Co substituting for Mo at the coincidence interface of tetragonal MoSi2(110) with Ti-terminated TiN(111), substituting for Mo 3.5 Å from the interface plane, one solute atom per 0.71 nm², matched at 4:9 surface cells, rotated by 0.1°, TiN strained by 0.9% and 0.6% / r2SCAN (remark: not checked against measurements; an idealized interface, with no sites tried inside the TiN) / energy of the segregated solute minus that of the solute on a substitutional site in bulk MoSi2: -0.11 eV
substitutional Cu on Mo sites at the (103)[010] symmetric tilt grain boundary of C11b-MoSi2, one solute atom per 0.99 nm² / r2SCAN (remark: not checked against measurements) / lowest segregation energy, referenced to a substitutional site in bulk MoSi2 (negative values favour segregation): -0.67 eV